Computed values

With DFT (PBE), we obtain for P substituting for O in rutile TiO2 in P42/mnm (1 in 16) a total magnetization of the cell of 0.998 μB and a maximum site-projected spin moment of 0.338 μB.

With DFT (r2SCAN), we obtain for a P_O center (site 7 of 8) in monoclinic hafnium zirconium titanium oxide (HfZrTi₂O₈) in #6 (1 in 16) a total magnetization of the cell of 1 μB and a maximum site-projected spin moment of 0.358 μB.

With revPBE+D3(BJ), we obtain for a neutral Zn vacancy in NaZnAs in P4/nmm (24-atom cell) (remark: doubtful) a total magnetization of the cell of 0.000 μB.

With MS2, we obtain for a neutral V_P center (site 2 of 4) in trigonal gallium aluminum phosphide (Ga₃AlP₄) in #156 (32-atom cell) (remark: doubtful) a total magnetization of the cell of 0.430 μB and a maximum site-projected spin moment of 0.041 μB.